Calculated properties

When a perovskite BaTiO3 supercell of 8 formula units with 2 Ba replaced by Gd and another 1 Ba removed (minimum-energy configuration among those sampled, fully optimized, P4mm symmetry, a ≤ b ≤ c in pseudocubic notation) is calculated with PBEsol on r²SCAN+rVV10 geometries (remark: this method missed its lab check; functionals give different forms of the perovskite cell), the high-frequency dielectric constant along a is 5.96, the b-axis optical permittivity is 5.96 and the ε∞ (E ∥ c) is 5.07.

When perovskite CaTiO3:Nd,Al (4 Nd_Ca + 4 Al_Ti per 8 f.u.) (single SQS, zero stress, space group P1, pseudocubic axes with a ≤ b ≤ c) is calculated with DFT (PBEsol) (remark: the same calculation in PBEsol on the r2SCAN+rVV10 structure missed its lab check), the high-frequency dielectric constant along a is 5.16, the b-axis optical permittivity is 5.18 and the ε∞ (E ∥ c) is 5.25.

When TiO2 (anatase, 16 f.u.) with Dy on 1 of the Ti sites and F on 1 of the O sites (most favorable arrangement found, cell and ions relaxed, space group Pm, axes referred to ideal anatase, a ≤ b) is calculated with DFT (PBEsol) (remark: the same calculation in PBEsol on the r2SCAN+rVV10 structure missed its lab check; functionals give different space groups), the high-frequency dielectric constant along a is 6.29, the b-axis optical permittivity is 6.47 and the ε∞ (E ∥ c) is 5.93.

We ran PBEsol on r²SCAN+rVV10 geometries on a perovskite cell of 8 SrTiO3 units with 4 of its strontium atoms replaced by barium (one quasi-random cell, (110) film at -2% biaxial strain, space group Ama2, pseudocubic axes a ≤ b) (remark: this method missed its lab check; for one orientation of the dopants) and found that its high-frequency dielectric constant along a is 6.10, its b-axis optical permittivity is 6.10 and its ε∞ (E ∥ c) is 6.40.

We ran DFT (PBEsol) on a CaTiO3/CaZrO3 superlattice (perovskite structure, (001) orientation) (P21 structure at zero stress, 1 + 1 cation planes per period, a ≤ b (pseudocubic)) (remark: the same calculation in PBEsol on the r2SCAN+rVV10 structure missed its lab check) and found that its high-frequency dielectric constant along a is 5.13, its b-axis optical permittivity is 5.19 and its ε∞ (E ∥ c) is 5.28.

We ran DFT (PBEsol) on anatase TiO2 with 1 Ga for Ti and 1 Sb for Ti in 16 formula units (lowest arrangement found, stress-free, space group Pm, the ideal anatase cell's axes a ≤ b) (remark: the same calculation in PBEsol on the r2SCAN+rVV10 structure missed its lab check) and found that its high-frequency dielectric constant along a is 6.40, its b-axis optical permittivity is 6.34 and its ε∞ (E ∥ c) is 5.95.

When rock-salt CaO with 8 Ba for Ca in 16 formula units (one quasi-random cell, stress-free, space group P1, pseudocubic axes a ≤ b ≤ c) is calculated with DFT (PBEsol) (remark: the same calculation in PBEsol on the r2SCAN+rVV10 structure missed its lab check), the high-frequency dielectric constant along a is 4.22, the b-axis optical permittivity is 4.24 and the ε∞ (E ∥ c) is 4.22.

We ran DFT (PBEsol) on aluminum- and vanadium-doped TiO2 anatase (1 Al and 1 V in place of titanium in 16 formula units) (most favorable arrangement found, cell and ions relaxed, space group Pm, axes referred to ideal anatase, a ≤ b) (remark: the same calculation in PBEsol on the r2SCAN+rVV10 structure missed its lab check) and found that its high-frequency dielectric constant along a is 6.76, its b-axis optical permittivity is 6.68 and its ε∞ (E ∥ c) is 6.28.

When perovskite BaTiO3:La,Al (6 La_Ba + 6 Al_Ti per 8 f.u.) (one quasi-random cell, stress-free, space group Ama2, pseudocubic axes a ≤ b ≤ c) is calculated with PBEsol on r²SCAN+rVV10 geometries (remark: this method missed its lab check), the high-frequency dielectric constant along a is 5.19, the b-axis optical permittivity is 5.13 and the ε∞ (E ∥ c) is 5.13.

When a Ruddlesden-Popper Sr4Ti3O10 supercell (2 f.u.) in which Ba replaces 1 of the Sr atoms (stress-free, space group Amm2, the ideal Ruddlesden-Popper cell's axes a ≤ b) is calculated with DFT (PBEsol) (remark: the same calculation in PBEsol on the r2SCAN+rVV10 structure missed its lab check), the high-frequency dielectric constant along a is 5.79, the b-axis optical permittivity is 5.79 and the ε∞ (E ∥ c) is 5.54.

We ran DFT (PBEsol) on a superlattice of alternating rutile TiO2 and GeO2 layers in the (101) orientation (P21/c phase, 2/2 stacking of cation planes, no applied stress, in the undistorted rutile frame) (remark: the same calculation in PBEsol on the r2SCAN+rVV10 structure missed its lab check) and found that its high-frequency dielectric constant along a is 5.49, its b-axis optical permittivity is 5.65 and its ε∞ (E ∥ c) is 6.28.

We ran DFT (PBEsol) on Al-doped anatase TiO2 with 2 Al substituting for Ti and 1 oxygen vacancy per 32 formula units (stress-free C2/m cell, most stable atomic arrangement found, axes from the ideal anatase unit cell (a ≤ b)) (remark: the same calculation in PBEsol on the r2SCAN+rVV10 structure missed its lab check) and found that its high-frequency dielectric constant along a is 6.46, its b-axis optical permittivity is 6.33 and its ε∞ (E ∥ c) is 5.97.